DFT results

Task: estimate the PBEsol result for Cd4Se3S in P-43m.
Answer: volume per atom 27 Å³/atom

Task: estimate the r²SCAN result for SrBiSi2 in P4/mmm (at 0.5 GPa).
Answer: volume per atom 24 Å³/atom

Task: estimate the PET-MAD-S 1.6 (machine-learned potential) result for Ba2TiSnO6 in P4/mmm.
Answer: volume per atom 13 Å³/atom

Q: What does PET-MAD-S 1.6+D3(BJ) (machine-learned potential) give for In3AlN4 in C2/m (-1% uniaxial strain along [010])?
A: The volume per atom is 11 Å³/atom.